Calculated properties

According to PET-MAD-S 1.6 (machine-learned potential), Pb2SSe (P4/nmm) (-0.75% (001) biaxial strain) has an atomic volume of 28 Å³ per atom.
According to PET-OMAD-S (machine-learned potential), ZrHfSe4 (I41/a) has an atomic volume of 24 Å³ per atom.